Computed values

compound & system & method & remark & result \\
\hline
(001)Si/SiO$_2$ structure (model no. 3) & regular Si-Si bond with added H (charge -1; 0.5 Å into the Si from the interface; nearest its centre are Si at 0.7 Å, O at 1.2 Å and O at 1.9 Å) in a stack & PBEsol on HSE06 geometries & atoms' shifts narrowly missed their lab check; one small model of the interface; the passivant doesn't stay bonded at the defect; the named bond stays whole, and another breaks & defect-induced Si 2p BE shift in the initial-state approximation (one atom, 6.4 Å from the defect center) -0.53 eV \\
Al(C$_2$H$_5$)$_3$* → Al(C$_2$H$_5$)$_2$* + C$_2$H$_5$* on C$_2$H$_5$-precovered, Al-terminated θ-CuAl$_2$(001) (6.2 C$_2$H$_5$/nm²) & 1.46 nm² cell & r2SCAN+rVV10//rev-vdW-DF2 & the same calculation in rev-vdW-DF2 missed its lab check on clean surfaces' barriers; the surface itself rearranges; the layer rearranges into a higher form than its reference, and a lower one may exist; it binds differently on the clean surface & ΔΔE_TS (covered − clean, each vs. gas phase) 2.39 eV \\